Simulation summary

LiC2Se2 in C2/m | HSE | heat of formation 0.07 eV atom⁻¹
Fe2VScC in P4/mmm, no. 123 | r²SCAN (remark: doubtful: a missing or small moment may come from starting with too little spin, or none) | heat of formation 0.11 eV atom⁻¹
In4GeS3 in I4/mmm | MS-PBEl (remark: doubtful: it includes the strain energy of another functional's geometry) | heat of formation -0.24 eV atom⁻¹
Pb3S2Te in C2/m, C2/m order | AM05 (remark: doubtful: it includes the strain energy of another functional's geometry) | heat of formation -0.49 eV atom⁻¹